{"compound": "Mg2ZrFeRh4", "space_group": "P4/mmm", "system": "Ca substituting for Mg (site 2 of 2), 1 in 8", "method": "r²SCAN+rVV10", "remark": "doubtful: it includes the strain energy of another functional's geometry", "substitution energy [eV]": 1.39}
{"compound": "rhombohedral HgRhF6 (mercury rhodium fluoride)", "space_group": "R-3, No. 148", "system": "Au replacing Hg (AuHg), 1 in every 4 substituted", "method": "r²SCAN", "remark": "doubtful", "substitution energy [eV]": 2.14}